Calculated properties

With r²SCAN, we obtain for Ce2CoNi2 [C2/m] a mean Bader charge on cerium atoms of 1.01 e, a mean Bader charge on cobalt atoms of -0.67 e and a mean Bader charge on nickel atoms of -0.68 e.

With r²SCAN, we obtain for Sc<sub>6</sub>SbS<sub>4</sub> [#63] a mean Bader charge on scandium atoms of 1.45 e, a mean Bader charge on antimony atoms of -1.97 e and a mean Bader charge on sulfur atoms of -1.69 e.